Calculated properties

## LiFeO3 (R-3)
MACE-MPA-0+D3(BJ) (machine-learned potential) results
remark: without LO-TO splitting
highest phonon wavenumber at q = 0 (without LO–TO splitting): 469 cm^-1

## Ta2Cr2C3 (C2/m), +3% biaxial strain parallel to (010), zero out-of-plane strain
r2SCAN+rVV10 results
DOS near E_F (about ±0.2 eV): 0.475 states/eV per atom
ΔE vs. the undeformed cell: 37.32 meV/atom
average in-plane stress (tensile positive): 17.12 GPa

## As2SSe2 (R-3m), +3% biaxial strain in the (0001) plane
DFT-LDA results
calculated band gap: 0.00 eV
lab value: unstrained As2SSe2 (amorphous): optical gap 1.62 eV (298 K, glass; edge at 15% transmission, 0.178 cm thick (absorption about 8 cm-1), optical transmission)

## zinc-blende BeTe
r2SCAN+D3(BJ) results
volume: 22.2 Å³ per atom

## ordered Mg0.2Cd0.4Zn0.4O (R3m), +2% biaxial strain parallel to (10-10), zero out-of-plane strain
AM05 results
calculated smallest direct gap: 0.315 eV

## HgMnCl2 (C2/m), (010) in-plane biaxial strain of +0.8%
DFT (PBEsol) results
net spin moment: 0.00 μ_B/atom

## CsBeSb (P-6m2)
HSEsol results
calculated band gap: 1.23 eV

## NiVSi (P63/mmc)
HSE06 hybrid DFT results
bulk modulus B: 226 GPa

## Rh2IrYC (P4/mmm)
PET-OMat-S (machine-learned potential) results
elastic constant C44: 87.44 GPa
Poisson's ratio (Voigt–Reuss–Hill average): 0.340
longitudinal sound velocity v_l (polycrystalline): 5.200 km/s
v_t (polycrystal): 2.564 km/s
Debye temperature from elastic constants: 349.9 K

## CuMgAs (P63mc)
HSEsol results
remark: doubtful
calculated band gap: 0.45 eV

## Mo4TiNb (Cmmm)
DFT (PBEsol) results
min. optical phonon freq. at Γ (imag. as negative): 192.0 cm^-1
λ: 0.287
electron mean free path at 300 K: 13.38 nm

## CaGeN (P4/nmm), +1% uniaxial strain along [001]
DFT-LDA results
DOS near E_F (about ±0.2 eV): 0.177 states/eV per atom

## PtTi2 (I4/mmm)
HSE06 hybrid DFT results
volume: 15.7 Å³ per atom

## CaBa2H6 (P-3m1)
SevenNet-0 (machine-learned potential) results
volume: 16.6 Å³ per atom

## Mn2Mo (Fmmm)
r2SCAN+rVV10 results
remark: doubtful
DOS near E_F (about ±0.4 eV): 0.881 states/eV per atom
near-E_F spin polarization: -35.24 %
highest spin moment of any atom: 3.234 μ_B

## Ca3Se2Te (P-3m1)
DFT (PBEsol) results
volume: 27.2 Å³ per atom

## SnSr2Te3Se (Ama2)
HSE06 hybrid DFT results
ΔH_f: -1.26 eV per atom

## Na2KPOS3 (Cm), +4.5% biaxial strain parallel to (001), zero out-of-plane strain
AM05 results
calculated smallest direct gap: 3.316 eV

## Cd2HgZnTe4 (P3m1), +4.5% shear strain between [0001] and [11-20]
HSE06 hybrid DFT results
min. optical phonon freq. at Γ (imag. as negative): 22.13 cm^-1

## PtRuTi (P63/mmc)
PET-OMAD-S (machine-learned potential) results
volume: 14.5 Å³ per atom

## Zn2PbO4 (Cmmm)
DFT (PBEsol) results
volume: 12.5 Å³ per atom

## CaSrPBr (R3m)
DFT-LDA results
remark: doubtful: it includes the strain energy of another functional's geometry
ΔH_f: -1.72 eV per atom

## Pt4Zr3As4 (I-42m)
PET-OMAD-S (machine-learned potential) results
elastic constant C44: 46.94 GPa
Poisson's ratio (Voigt–Reuss–Hill average): 0.362
longitudinal sound velocity v_l (polycrystalline): 3.970 km/s
v_t (polycrystal): 1.848 km/s
Debye temperature from elastic constants: 226.6 K

## NaGeSb (P63mc)
DFT (PBEsol) results
remark: without LO-TO splitting
highest phonon wavenumber at q = 0 (without LO–TO splitting): 219 cm^-1